Calculations on gaseous RhCp (name: (cyclopentadienyl)rhodium) with B2GP-PLYP-D3(BJ)//ωB97X-D3(BJ) (remark: the singlet is spin-contaminated, so the true gap is probably about twice this) yield an electronic energy of the singlet state with respect to the triplet state of 0.26 eV.
With PBE0-D3(BJ), we obtain for the gas-phase reaction Ti(OEt)4 + NH3 → Ti(NH2)(OEt)3 + EtOH (remark: not checked against measurements) an enthalpy of reaction at 298 K of 68.6 kJ mol⁻¹ and a reaction entropy change at 298 K, 1 bar of 26 J/(mol K).
Calculations on the aqueous Si(CH3)2(NH2)-NHSiH3 + H3PO4 reaction (Si–N cleavage, SiCN cluster model) (plus 3 explicit H2O, etchant conc. 1 M, proceeding associatively) with r2SCAN-D4/SMD//B3LYP-D4 (remark: this method missed its lab check) yield a G(product complex) − G(separated reactants) at 25 °C of -53.5 kJ mol⁻¹.
With DFT (r2SCAN), we obtain for polar orthorhombic (Pca21) ZrO2 with Al on 3.12% of the cation sites and Ta on 3.12% of the cation sites (stress-free, one quasi-random Zr30AlTaO64 cell, uniform polarization reversal with oxygen crossing the cation planes, through Pbcm) (remark: the same calculation in r2SCAN+rVV10 missed its lab check; real films switch at far lower fields) an intrinsic coercive field from max. dE/dP along the path, forward switching of 13.6 MV/cm and an ideal coercive field from the steepest point of the switching energy profile, backward of 13.7 MV/cm.